1. Ga7AlP2Sb6 [R3m], tin-for-gallium substitution (site 1 of 7), 14.3% Sn-doped: HSE06 computed energy gap between occupied and unoccupied states 0.000 eV
2. IrPdCuGa [F-43m]: PBEsol c44 114.4 GPa, Poisson's ratio (Voigt–Reuss–Hill average) 0.353, polycrystalline longitudinal sound velocity 4.845 km/s, transverse elastic wave velocity in the polycrystal 2.312 km/s, Debye temperature (elastic) 326.7 K